## ZnNi3Ta2 [P6_3/mmc, hexagonal]
r2SCAN results
ΔHf: -0.21 eV/atom

## Pnma Ni3B(010)/Fm-3m Na2Te(110) interface, fit 2
r²SCAN+rVV10 results
shortest interatomic distance across the interface: 2.50 angstrom
interface dipole barrier: 1.17 eV

## Fm-3m BaSe(100)/Pnma Sr2Sn(100) interface
r²SCAN+rVV10 results
work of separation: 0.607 J/m²
shortest interatomic distance across the interface: 2.99 angstrom
interface dipole barrier: -0.191 eV

## Fm-3m MgO(100)/P4mm PbTiO3(210) interface
r²SCAN+rVV10 results
shortest interatomic distance across the interface: 1.98 angstrom
interface dipole barrier: -0.895 eV

## Fm-3m NaCl(100)/C2/c Ba2ZnO3(001)
r²SCAN+rVV10 with HSE06 band edges results
valence-band offset (NaCl minus Ba2ZnO3): -1.63 eV
conduction-band offset (NaCl minus Ba2ZnO3): 0.591 eV

## P63/mmc Co(0001) on Fm-3m Li3Sb(111)
r²SCAN+rVV10 results
shortest interatomic distance across the interface: 2.34 angstrom
interface dipole barrier: 2.30 eV

## Ca4Ge3Si [Pm], partner: GaN(10-10)
r²SCAN+rVV10 results
work of adhesion Wad on GaN(10−10) (r2SCAN+rVV10): 2.13 J/m²
adhesion-to-cohesion ratio for contact with GaN(10−10) at the r²SCAN-rVV10 level: 1.32

## Cmcm YGe(010) on Fm-3m CoSi2(111)
r²SCAN+rVV10 results
work of separation: 2.37 J/m²
shortest interatomic distance across the interface: 2.40 angstrom
work function difference (YGe minus CoSi2): -0.932 eV

## Pm-3n Nb3Te(111)/P2_1/m V2O5(001) interface
r²SCAN+rVV10 results
shortest interatomic distance across the interface: 1.99 angstrom
interface dipole barrier: -3.47 eV

## Fm-3m KCl(100)/P4mm BaTiO3(100) interface
r²SCAN+rVV10 results
work of separation: 0.411 J/m²
shortest interatomic distance across the interface: 2.61 angstrom
interface dipole barrier: -0.850 eV

## I4/mmm Ba2PbO4(001) on I4/mmm Ba2ZrO4(001)
r²SCAN+rVV10 results
work of separation: 1.50 J/m²
shortest interatomic distance across the interface: 2.57 angstrom
interface dipole barrier: 0.0686 eV

## cementite-type Pd3P
r2SCAN results
shear modulus: 36 GPa
Young's modulus: 101 GPa